Computed values

the reaction MoCl5* + SiH3* → MoCl4* + SiH3Cl* on Mo(110); harmonic transition-state theory on r2SCAN+rVV10//rev-vdW-DF2 (remark: the same calculation in rev-vdW-DF2 missed its lab check on barriers; only an estimate, as no saddle converged; further bonds break past the saddle); log₁₀(k1/s⁻¹), forward step, per site with θ = 1 for each adsorbed reactant, T = 200 °C 4.5; log₁₀(k1/s⁻¹), forward step, per site with θ = 1 for each adsorbed reactant, T = 300 °C 5.9; log₁₀(k1/s⁻¹), forward step, per site with θ = 1 for each adsorbed reactant, T = 400 °C 6.9; log10 of the reverse rate constant in s⁻¹ at 300 °C, per site at unit coverages 3.3
aqueous cleavage of the Si-Si bond of Si(BH3⁻)(SiH3)(OH)-SiH3 (a cluster model of silicon with boron) by water, direct mechanism in pure water, no adduct, 3 extra explicit H2O; DLPNO-CCSD(T)/CBS//B3LYP-D4 plus ωB97M-V/SMD solvation (remark: this method missed its lab check); effective activation Gibbs energy at 25 °C (maximum rise above the lowest preceding minimum, reactants included) 124.7 kJ mol⁻¹; per-bond log10 TST rate (rate in s⁻¹) in water alone at T = 25 °C -9.0
3-atom Ru cluster on chlorinated monoclinic HfO2(-111), with 2.3 terminal Cl and 6.9 bridging Cl per nm², lowest-energy configuration found, surface reaction allowed; GGA-PBEsol (remark: the same calculation in r2SCAN+rVV10 missed its lab check; may include a change of the surface itself; it reacts with the surface, and a lower structure may well be missing); energy released per atom when isolated adatoms aggregate into the cluster (positive if exothermic) 0.52 eV; formation energy per atom with respect to bulk metal 2.45 eV; per-atom atomisation energy of the adsorbed cluster into gas-phase atoms, leaving the clean slab 5.31 eV
β-Ga2O3 (C2/m), Mn on Ga's site, charge +1, spin 3/2, on the Ga site with 6 O at a mean 2.00 Å, about Cs symmetry, nucleus: Mn with 6 O at 1.87 to 1.97 Å, part of the defect and with the most spin; HSE; Voronoi spin population of the atom 2.990 electrons; s-projected spin magnetization within the atom's PAW sphere 0.017 electrons; p-orbital spin population in the atom's PAW sphere 0.030 electrons; integrated d spin density inside the atomic PAW sphere 2.949 electrons
w-AlN:Lu with Lu at 33.3% of cation sites, (0001) thin film under +2% biaxial strain, one quasirandom Al₃₂Lu₁₆N₄₈ supercell, monodomain state; GGA-PBEsol (remark: not checked against measurements); piezoelectric stress coefficient e33 2.85 C/m²; piezoelectric stress coefficient e31 -0.73 C/m²; piezoelectric stress coefficient e15 -0.18 C/m²; piezoelectric stress constant e31,f of a clamped thin film -2.68 C/m²
Ta- and N-doped o-ZrO₂ (Pca2₁), Ta on 12.5% of cation sites and N on 6.25% of anion sites, fully relaxed Zr₂₈Ta₄O₆₀N₄ supercell, one special quasi-random structure; r2SCAN+rVV10; V/N_cation 33.58 Å³; mean displacement of the anions along the polar axis from the cubic fluorite positions 0.286 Å
neutral complex [CrOF₄(H₂O)] in water, dist. oct., spin mult. 1; ωB97M-V/SMD//B3LYP-D4 with no outer waters; HOMO energy -12.341 eV; LUMO energy (may be a diffuse state) -4.160 eV; implicit solvation energy -33.9 kJ mol⁻¹; electric dipole moment (μ) 2.55 D
Al–Y co-doped polar o-phase Hf₀.₅Zr₀.₅O₂ (Pca2_1) with Al on 6.25% and Y on 6.25% of cation sites, compensated by vacancies on 3.12% of O sites, stress-free, one Hf₁₄Zr₁₄Al₂Y₂O₆₂ SQS, monodomain, 1 = long axis, 3 = polarization direction with fluorite as the nonpolar reference; r2SCAN+rVV10 (remark: not checked against measurements); elastic stiffness C11 327 GPa; elastic stiffness C22 381 GPa; elastic stiffness C33 367 GPa; elastic stiffness C23 130 GPa; elastic stiffness C13 113 GPa; elastic stiffness C12 145 GPa
gaseous Pt(MeCp)(CH3)3, 10 Pa diluted in 100 Pa N₂; unimolecular rate theory on ωB97M(2)//PBE0-D3(BJ) (remark: the same calculation in ωB97M-V missed its lab check on main-group rates; faster routes may be missing); decadic logarithm of the maximum total rate coefficient for single-step unimolecular decomposition in s⁻¹ at 100 °C -13.3; decadic logarithm of the maximum total rate coefficient for single-step unimolecular decomposition in s⁻¹ at 200 °C -6.5; decadic logarithm of the maximum total rate coefficient for single-step unimolecular decomposition in s⁻¹ at 300 °C -2.1; decadic logarithm of the maximum total rate coefficient for single-step unimolecular decomposition in s⁻¹ at 400 °C 1.0; minimum possible temperature for the overall single-step unimolecular decomposition rate to reach 0.01 s⁻¹ 300 °C
La₆Pd₁₃Zn₄ (#229), after r2SCAN structural relaxation; r2SCAN + Boltzmann transport with a constant mean free path (remark: this method missed its lab check); low-field Hall coefficient R0 at T = 295 K 2.80 ×10⁻¹⁰ m³/C
electron-impact cracking of GaCl₂(OH) gas to GaCl(OH)⁺ + Cl + 2e⁻; ωB97M-V//ωB97X-D3(BJ) (remark: not checked against measurements); 0 K thermochemical threshold energy 12.14 eV
bare Ru(0001), reaction Cu(acac)2 → Cu(acac)* + acac* (dissociative adsorption), 1.01 nm² cell; r2SCAN+rVV10 (remark: crowded by its periodic images; the saddle covers only a later part of the step; the saddle covers only part of the step); transition-state Bader charge of the reacting Cu atom 0.66 e
a free-standing (001) film of 6 cation layers cut from antipolar orthorhombic (Pbca) ZrO2, indexed on a 10.1 × 5.3 × 5.1 Å cell, with 2 H2O taken up on each face per 53 Å² cell; r2SCAN+rVV10 (remark: not checked against measurements); tensile (+) or compressive (−) surface stress along the cell's 5.26 Å axis 0.51 N/m; surface stress f⊥ (perpendicular to the 5.26 Å cell edge, positive for tension) 0.72 N/m; shear surface stress abs(f12) (axis 1 along the 5.26 Å lattice vector) 0.00 N/m
solid C12H32GeN4 (SMILES CC(C)[NH][Ge]([NH]C(C)C)([NH]C(C)C)[NH]C(C)C), molecular crystal, space group C2, 1 formula unit per primitive cell, hypothetical packing copied from the Si analogue; rev-vdW-DF2 (remark: this method missed its lab check on differences between like compounds; this functional's sublimation energies depend on the pseudopotentials); static sublimation energy without vibrational contributions 138.8 kJ mol⁻¹; enthalpy of sublimation at 298 K, estimated as the static sublimation energy minus 2RT 133.8 kJ mol⁻¹; negative of the intermolecular contribution to the lattice energy (−U_inter) 142.3 kJ mol⁻¹; molecular relaxation energy (gas-phase minimum minus isolated molecule at its crystal geometry) -3.5 kJ mol⁻¹
amorphous In-Ga-Zn oxide (In:Ga:Zn = 1:3:2), O atom (bonded to 2 Ga and 1 Zn at 1.83 to 1.98 Å), defect-free, quenched sample 5; HSE06 on r2SCAN geometries (remark: such values missed their lab check; a learned potential made the glass); ¹⁷O quadrupole coupling constant (C_Q) 5.39 MHz
α-cristobalite SiO₂(101) surface with 4.9 NH₂/nm², band of the antisymmetric Hf-Cl stretch of Cl bonded to Hf (one mode per cell) at the reacting site after the step N-H* + HfCl4 → N-HfCl3* + HCl, 1.6 nm² surface cell; r2SCAN+rVV10 (remark: one of several forms of this termination; the product may have lower forms; less sure, as it couples to atoms that were held); portion of the band attributable to the stated motion 72 %